First-principles data

Ru-substituting Si at the [001] symmetric tilt Σ5 (310) grain boundary in CsCl-type RuAl, one Ru atom replaced by solute per 0.84 nm² of GB, 1.7 Å from the boundary plane / DFT (r2SCAN) (remark: not checked against measurements) / solute segregation energy, referenced to a substitutional site in bulk RuAl (negative values favour segregation) -0.45 eV